Simulation summary

FePt3 (#194) | r2SCAN | magnetic moment per atom 1.24 Bohr magnetons per atom [expt.: FePt3 (disordered fcc, Fm-3m): saturation moment per atom = 1 μB (disordered by cold working, low temperature)]
Ti(PO4)F (#15) | r2SCAN shifted to the HSE06 gap | photon energy hν at the 1 per micron onset of direct absorption 4.48 eV | calculated energy difference ΔE (absorption onset minus band gap) 0.18 eV | photon energy hν at the 10 per micron onset of direct absorption 4.61 eV | α at 589 nm (direct transitions only) 0.00 per μm | ideal PCE at 0.5 μm absorber thickness (direct transitions only) 0.0 %